Simulation summary

compound & space group & system & functional & remark & result \\
\hline
Ti at the coincidence interface of Mo(110) with N-terminated TiN(111) & - & substituting on the most compressed Mo site, one solute atom per 0.98 nm², matched at 14:13 surface cells, rotated by 0.8°, TiN strained by 0.2% and -2.7% & r2SCAN & not checked against measurements; an idealized interface, with no sites tried inside the TiN & solute segregation energy, referenced to a substitutional site in bulk Mo (negative values favour segregation) -1.14 eV \\
β-Si$_3$N$_4$ & - & rhodium replacing silicon (RhSi), spin magnetic moments of 2 and 3 μB in charge states -1 and -2, respectively & HISS & - & configuration-coordinate difference ΔQ between the q = -1 and q = -2 equilibrium geometries 1.73 amu^½ Å; largest atomic displacement between the -1 and -2 charge states 0.18 Å \\
zincblende AlAs & - & interstitial iron atom ($\mathrm{Fe_{i}}$) & HSE06 & a lower state may be missing; less sure for a partly filled d or f shell; this method missed its lab check & double donor level (+2/+1) above E$_v$ 0.37 eV; double donor level (+2/+1) below E$_c$ 1.72 eV; donor level (+1/0) above E$_v$ 1.76 eV; donor level (+1/0) below E$_c$ 0.33 eV \\
model SiOCH: methylated a-SiO$_2$, 2.8 Si-CH$_3$ nm⁻², 1.4 OH nm⁻² & - & reaction O-H* + PH3 → O-PH2* + H2, 1.45 nm² supercell, gas pressure 10 Pa & transition-state theory on rev-vdW-DF2//r2SCAN+rVV10 & this method missed its lab check on sticking probabilities; one patch of a glass that a learned potential made; the slab may have a lower form & log10 of the site-normalized net reaction rate in s⁻¹ at 150 °C, with competing channels neglected -28.0; log10 of the site-normalized net reaction rate in s⁻¹ at 250 °C, with competing channels neglected -22.4; log10 of the site-normalized net reaction rate in s⁻¹ at 350 °C, with competing channels neglected -18.6; log10 of the site-normalized net reaction rate in s⁻¹ at 450 °C, with competing channels neglected -15.9 \\
solid Zn(C9H12N2)(acac)2 (C9H12N2 has SMILES c1cc(N2CCCC2)ccn1) & - & molecular crystal, space group Fdd2, 2 formula units per primitive cell & rev-vdW-DF2 & - & average length of the Zn–O bonds 2.050 Å; average length of the Zn–N bonds 2.038 Å; shortest non-bonded C...H distance between molecules 2.56 Å; shortest non-bonded O...H distance between molecules 2.44 Å; shortest non-bonded N...H distance between molecules 2.63 Å; shortest non-bonded Zn...C distance between molecules 3.81 Å \\
Si-O bond breaking by F⁻(aq) in SiO$_2$ modeled as a Si(OH)$_3$-OSi(OH)$_3$ cluster & - & 6 additional explicit water molecules, 1 M etchant, associative mechanism & ωB97M-V/SMD//B3LYP-D4 & this method missed its lab check & Gibbs free energy barrier at 25 °C (largest rise from the reactants or any preceding minimum) 53.9 kJ mol⁻¹; log10(k$_{Eyring}$/s⁻¹) per bond at 25 °C with 1 mol/L etchant 3.3; log10 of the bimolecular Eyring rate constant per bond (L mol⁻¹ s⁻¹, 25 °C, dilute limit) 6.8 \\
diamond cubic Si & Fd-3m & vacancy of Si next to a vacancy of Si, charge +1, spin 1/2, about C2h symmetry, nucleus: Si with 4 Si at 2.36 Å, 5.88 Å from the atom with the most spin, mean of 2 alike & PBEsol on HSE06 geometries & the ground state is unsure; not the lowest state that a search found; the isotropic part lacks core polarization & ²⁹Si isotropic hf coupling (A$_{xx}$ + A$_{yy}$ + A$_{zz}$)/3 -10.4 MHz; anisotropic ²⁹Si hyperfine constant b (A∥ = a + 2b) -0.75 MHz \\
gas-phase reaction Sr(dmamp)2 → Sr(dmamp) + dmamp & - & dmamp: 1-dimethylamino-2-methyl-2-propoxo & PBE0-D3(BJ) & not checked against measurements & reaction enthalpy for bond cleavage at 298 K 399.7 kJ mol⁻¹; reaction entropy at 298 K and 1 bar 213 J/(mol K) \\